Computed values

We ran scalar-relativistic r²SCAN on an isolated pair of neutral Sb and I atoms (lowest electronic state found, positive if the I end is positive) and found that its dipole moment at R = 0.8 Å is -0.41 D, its dipole moment at R = 0.9 Å is 0.33 D, its dipole moment at R = 1 Å is 1.04 D, its dipole moment at R = 1.1 Å is 1.47 D, its dipole moment at R = 1.2 Å is 1.72 D and its dipole moment at R = 1.3 Å is 1.87 D. We ran ωB97M-V without VV10//ωB97X-D3(BJ) on gaseous FCN (name: cyanogen fluoride) and found that its electric dipole moment is 2.28 D and its isotropic static electronic polarizability is 2.74 Å3. When gaseous SnCl2(AsH3) (name: (arsine)dichlorotin) is calculated with ωB97M-V without VV10//ωB97X-D3(BJ), the electric dipole moment is 4.40 D. When gaseous Si(O)(OSiH3)3 is calculated with ωB97X-D3(BJ), the electric dipole moment is 1.33 D. When gaseous PhCN (name: benzonitrile) is calculated with ωB97M-V without VV10//ωB97X-D3(BJ), the electric dipole moment is 4.67 D and the isotropic static electronic polarizability is 12.9 Å3. When an isolated system of one neutral carbon atom and one neutral nickel atom (lowest-energy state found, μ > 0 for Ni(δ+) polarity) is calculated with scalar-relativistic r²SCAN, the dipole moment at R = 0.8 Å is -0.99 D, the dipole moment at R = 0.9 Å is -0.69 D, the dipole moment at R = 1 Å is -0.23 D, the dipole moment at R = 1.1 Å is 0.33 D, the dipole moment at R = 1.2 Å is -0.16 D and the dipole moment at R = 1.3 Å is 0.55 D. We ran ωB97M-V without VV10//ωB97X-D3(BJ) on gaseous TiCl2I (name: dichloroiodotitanium) and found that its electric dipole moment is 0.15 D. We ran ωB97M-V without VV10//ωB97X-D3(BJ) on gaseous Ru(CO)3(PMe3) (name: tricarbonyl(trimethylphosphine)ruthenium) and found that its electric dipole moment is 5.46 D. When gaseous ScH3 is calculated with PBE0-D3(BJ), the molecular dipole moment is 0.04 D, the E(HOMO) is -7.53 eV, the calculated HOMO-LUMO separation is 5.16 eV, the zero-point correction is 36.2 kJ/mol, the S⦵(298 K) is 229 J/(mol K) and the harmonic frequency of the strongest IR band is 1545 cm⁻¹. When gaseous Zn(EtCp)2 (name: bis(ethylcyclopentadienyl)zinc) is calculated with ωB97M-V without VV10//ωB97X-D3(BJ), the electric dipole moment is 1.44 D. We ran ωB97M-V without VV10//ωB97X-D3(BJ) on gaseous C2H5F (name: fluoroethane) and found that its electric dipole moment is 1.96 D and its isotropic static electronic polarizability is 4.34 Å3. We ran scalar-relativistic r²SCAN on an isolated pair of neutral Mo and Hg atoms (lowest electronic state found, positive if the Hg end is positive) and found that its dipole moment at R = 0.9 Å is -0.16 D, its dipole moment at R = 1 Å is -3.95 D, its dipole moment at R = 1.1 Å is -4.25 D, its dipole moment at R = 1.2 Å is -4.56 D, its dipole moment at R = 1.3 Å is -1.27 D and its dipole moment at R = 1.4 Å is -1.22 D. We ran ωB97X-D3(BJ) on gaseous AlCl3 and found that its electric dipole moment is 0.00 D. We ran rev-vdW-DF2 on gaseous C3H12BN (SMILES [BH3-][N+](C)(C)C) (from the crystal with space group R3m, 1 formula unit per primitive cell) and found that its electric dipole moment is 4.94 D, its harmonic wavenumber of the lowest-frequency vibrational mode is 188 cm⁻¹ and its mean B-N bond length is 1.640 Å. We ran scalar-relativistic r²SCAN on an isolated system of one neutral bromine atom and one neutral iodine atom (lowest-energy state found, μ > 0 for I(δ+) polarity) and found that its dipole moment at R = 0.3 Å is -3.08 D, its dipole moment at R = 0.35 Å is -1.84 D, its dipole moment at R = 0.4 Å is -2.28 D, its dipole moment at R = 0.45 Å is -2.53 D, its dipole moment at R = 0.5 Å is -1.37 D and its dipole moment at R = 0.6 Å is -1.03 D. When gaseous Ru3(CO)12 (from the crystal with space group P21/c, 4 formula units per primitive cell) is calculated with rev-vdW-DF2, the electric dipole moment is 0.01 D, the harmonic wavenumber of the lowest-frequency vibrational mode is 26 cm⁻¹, the mean Ru-C bond length is 1.929 Å and the mean Ru-Ru bond length is 2.864 Å. We ran ωB97X-D3(BJ) on gaseous ReCl4 and found that its electric dipole moment is 0.00 D. When gaseous TiOBr (name: bromooxotitanium) is calculated with ωB97M-V without VV10//ωB97X-D3(BJ), the electric dipole moment is 4.23 D. We ran ωB97X-D3(BJ) on gaseous Si(CH3)3(NHSiH2OSiH2OSiH2OSi(CH3)3) and found that its electric dipole moment is 1.65 D. We ran ωB97M-V without VV10//ωB97X-D3(BJ) on gaseous Al(acac) (name: (acetylacetonato)aluminium) and found that its electric dipole moment is 5.14 D. We ran scalar-relativistic r²SCAN on an isolated pair of neutral Al and Ca atoms (lowest electronic state found, positive if the Ca end is positive) and found that its dipole moment at R = 0.45 Å is 1.84 D, its dipole moment at R = 0.5 Å is 2.04 D, its dipole moment at R = 0.6 Å is 2.67 D, its dipole moment at R = 0.7 Å is 3.06 D, its dipole moment at R = 0.8 Å is 2.94 D and its dipole moment at R = 0.9 Å is 4.36 D. When gaseous LaCl3(C2H4) (name: trichloro(ethylene)lanthanum) is calculated with ωB97M-V without VV10//ωB97X-D3(BJ), the electric dipole moment is 2.80 D. We ran PBE0-D3(BJ) on gaseous [NbBr5]2 and found that its molecular dipole moment is 0.00 D, its E(HOMO) is -8.06 eV, its calculated HOMO-LUMO separation is 3.56 eV, its zero-point correction is 25.4 kJ/mol, its S⦵(298 K) is 691 J/(mol K) and its harmonic frequency of the strongest IR band is 310 cm⁻¹. When gaseous ZrF4 (name: zirconium tetrafluoride) is calculated with ωB97M-V without VV10//ωB97X-D3(BJ), the electric dipole moment is 0.00 D.